| formula | system | functional | remark | core-level O 1s binding-energy shift (relative to its element's mean in the defect-free film) [eV] |
|---|---|---|---|---|
| low-density a-InGaZnO4 model with ρ = 4.75 g·cm⁻³ | O atom (neighbours Zn at 1.94 Å (which has 4 O), In at 2.04 Å (5 O), In at 2.20 Å (3 O); 3.68 Å from the defect) at an O vacancy holding one H (charge -1; as H on metal; the missing O was bonded to 2 In and 1 Ga; nearest metals Ga at 1.7 Å, In at 1.9 Å, Ga at 3.3 Å, Zn at 3.6 Å and In at 3.7 Å) | LAK ΔSCF on r2SCAN geometries | not checked against measurements; a learned potential made the glass; it may ionize in a larger cell; metals trap two of the electrons, and in HSE06 such forms are almost never as stable as charge +1; without the cell's charged background, about 0.2 eV higher per unit of positive charge | -1.37 |